Simulation summary

Q: What does r2SCAN+D3(BJ) give for neutral V_H (site 2 of 3) in RbHSeO₄ (space group P1, No. 1) (42-atom supercell)?
A: The net spin magnetisation per cell is 1 Bohr magnetons and the largest atomic spin magnetic moment is 0.538 Bohr magnetons.

Q: What does r2SCAN+D3(BJ)-ATM give for N_O (site 5 of 5) in clinohedrite (CaH₂ZnSiO₅) (1 of 20 replaced)?
A: The net spin magnetisation per cell is 1 Bohr magnetons and the largest atomic spin magnetic moment is 0.580 Bohr magnetons.

Task: estimate the AM05 result for Li_Cu in CuSr₂Si₂O₇ (space group P4̄2₁m, No. 113) (1 of 4 replaced).
Answer: net spin magnetisation per cell 2 Bohr magnetons and largest atomic spin magnetic moment 0.669 Bohr magnetons

Q: What does PBEsol give for La substituting for Sr in Sr3ScRhO6 (space group R-3c) (1 in 12)?
A: The net spin magnetisation per cell is 1 Bohr magnetons and the largest atomic spin magnetic moment is 0.299 Bohr magnetons.

Task: estimate the LDA result for Sn substituting for B in Be2BO3F (space group R-3c) (1 in 6).
Answer: net spin magnetisation per cell 1 Bohr magnetons and largest atomic spin magnetic moment 0.272 Bohr magnetons

Task: estimate the LDA result for Nb_W in WN₂ (space group Fd3̄m, No. 227) (1 of 8 replaced) (remark: doubtful).
Answer: net spin magnetisation per cell 0.002 Bohr magnetons and largest atomic spin magnetic moment 0.000 Bohr magnetons

Q: What does BEEF-vdW give for Ir_Sn in SnSrO₃ (space group Imma, No. 74) (1 of 6 replaced)?
A: The net spin magnetisation per cell is 1 Bohr magnetons and the largest atomic spin magnetic moment is 0.623 Bohr magnetons.

Task: estimate the r2SCAN result for Te substituting for Bi in Bi2Se3O10 (space group C2/c) (1 in 4).
Answer: net spin magnetisation per cell 1 Bohr magnetons and largest atomic spin magnetic moment 0.203 Bohr magnetons

Q: What does mBEEF give for a neutral H vacancy (site 2 of 2) in K4H3F (space group I4/mmm) (32-atom cell)?
A: The net spin magnetisation per cell is 1.001 Bohr magnetons and the largest atomic spin magnetic moment is 0.010 Bohr magnetons.

Task: estimate the LDA (VWN) result for Gd_In in In₂CdO₄ (space group I4₁/amd, No. 141) (1 of 8 replaced).
Answer: net spin magnetisation per cell 7 Bohr magnetons and largest atomic spin magnetic moment 6.869 Bohr magnetons

Task: estimate the r2SCAN+rVV10 result for Mg_Ga (next to 1 In and 3 Se) in GaInSe₂ (space group P6̄m2, No. 187) (1 of 12 replaced) (remark: doubtful: the moment doesn't fit the electron count, so bands are partly filled on this k-mesh).
Answer: net spin magnetisation per cell 0.777 Bohr magnetons and largest atomic spin magnetic moment 0.097 Bohr magnetons

Task: estimate the WC result for Nb_In (site 1 of 2) in VInO₄-I (doped with 25% niobium).
Answer: net spin magnetisation per cell 2 Bohr magnetons and largest atomic spin magnetic moment 0.770 Bohr magnetons

Task: estimate the TM result for Ni_Ca in Al₂CaO₄ (space group P2₁/m, No. 11) (1 of 4 replaced).
Answer: net spin magnetisation per cell 2 Bohr magnetons and largest atomic spin magnetic moment 1.612 Bohr magnetons

Task: estimate the r2SCAN+rVV10 result for Bi_Hf in Hf₂PbSrO₆ (space group Amm2, No. 38) (1 of 6 replaced).
Answer: net spin magnetisation per cell 0.999 Bohr magnetons and largest atomic spin magnetic moment 0.169 Bohr magnetons

Task: estimate the r2SCAN+SOC result for Ta substituting for U in U3Sb4 (space group I-43d) (1 in 12) (remark: doubtful: the moment doesn't fit the electron count, so bands are partly filled on this k-mesh).
Answer: net spin magnetisation per cell 23.32 Bohr magnetons, largest atomic spin magnetic moment 2.156 Bohr magnetons and maximum absolute m_orb over all atomic sites 1.418 Bohr magnetons

Task: estimate the r2SCANh result for Al_Ge (site 2 of 2) in Ge₂Bi₂Te₅ (space group R3m, No. 160) (1 of 8 replaced).
Answer: net spin magnetisation per cell 1 Bohr magnetons and largest atomic spin magnetic moment 0.171 Bohr magnetons